DFT results

[r2SCAN] Ni4Li5N4(21-30) surface [P-6m2], NM calculation: surface energy per unit area = 0.32 J/m2
[r2SCAN+rVV10] Tl4SnS4 [C2/m], (40-1) surface: surface energy per unit area = 0.29 J/m2
[r2SCAN] IrBi6O12(21-31) surface [R-3] (remark: perhaps lowered by a distortion): surface energy per unit area = 0.43 J/m2
[r2SCAN] AlMn3Y2(01-15) surface [R-3m]: surface energy per unit area = 1.33 J/m2
[r2SCAN] Mn3B2(111) surface [Cmmm]: surface energy per unit area = 2.24 J/m2
[r2SCAN+rVV10] Sn3Zn11Ge4Sb2Te10(101) surface [I-4m2]: surface energy per unit area = 0.59 J/m2
[r2SCAN] CuYTe2(0001) surface [P3m1] (remark: may be polar): surface energy per unit area = 0.28 J/m2
[r2SCAN] α-Co(0001) surface [P6_3/mmc]: surface energy per unit area = 2.18 J/m2 [experiment: Co (β (HCP), P63/mmc): mean surface energy 2.1 J/m²]
[r2SCAN+rVV10] AlMn2AgTe4(112) surface [I-4] (remark: may be polar): surface energy per unit area = 0.56 J/m2
[r2SCAN] BeSrI4(110) surface [I4_1/a]: surface energy per unit area = 0.12 J/m2
[r2SCAN+rVV10] BiYPb3Se3(211) surface [Pm-3m] (remark: perhaps lowered by a distortion): surface energy per unit area = 0.30 J/m2
[r2SCAN] Mn4MoC2(11-1) surface [P2_1]: surface energy per unit area = 2.11 J/m2
[PBEsol] BaB5O4(100) surface [Pmn2_1]: surface energy per unit area = 1.01 J/m2
[r2SCAN+rVV10] FrNdCdPo2Te [Cmcm], (041) surface: surface energy per unit area = 0.43 J/m2
[PBEsol] BeFe4V2Si(211) surface [P4/mmm], NM calculation: surface energy per unit area = 3.71 J/m2
[r2SCAN+rVV10] Tb2OI2(0001) surface [R-3m]: surface energy per unit area = 0.15 J/m2